DFT-r2SCAN predicts that orthorhombic K2Li4BiSb in No. 25 has a volume of 28.3 Å³ per atom.
DFT-r2SCAN gives tetragonal FeCo2Mg4 in No. 139 (remark: doubtful: it relaxed to a cell whose proportions differ from the given one's by over 8%) an elastic constant C13 of 53.15 GPa, an elastic constant C33 of 93.44 GPa, an elastic constant C44 of 56.82 GPa, a largest spin moment on one atom of 2.838 μB, a Poisson's ratio (Hill average) of 0.247 and a longitudinal speed of sound in a polycrystal of 5.589 km/s.
DFT-r2SCAN gives cubic BeCd3S4 in No. 215 a static dielectric constant of 9.0.
SevenNet-l3i5 (machine-learned potential) gives YAgS2 in Pmm2 (remark: without LO-TO splitting) a highest zone-center phonon of 261 cm⁻¹.
DFT (LDA) gives tetragonal NaBaTeF in No. 129 a calculated band gap of 2.39 eV.
DFT-HSE06 gives monoclinic InAl3P2Sb2 in No. 8 a volume of 25.8 Å³ per atom.
DFT-r2SCAN gives tetragonal Mg2Zn3O5 in No. 139 (+2% (001) biaxial strain) a volume of 9.8 Å³ per atom.
r2SCAN+D3(BJ)-ATM predicts that rhombohedral MgAgCl3 in No. 148 has a volume of 22.0 Å³ per atom.
r2SCAN+D3(BJ) predicts that rhombohedral MgAgI3 in No. 148 has a hole mass (harmonic mean over directions) of 0.745 m_e.
DFT-r2SCAN predicts that monoclinic K2Li2ThS4 in No. 12 has a volume of 24.4 Å³ per atom.
PET-OMat-S+D3(BJ) (machine-learned potential) predicts that ScI3 in R-3 (-1.5% biaxial strain in the (0001) plane) has a volume of 36.3 Å³ per atom.
DFT-r2SCAN predicts that hexagonal Hf4AlSnC2 in No. 187 has a phonon-limited resistivity at 300 K of 17.1 μΩ cm.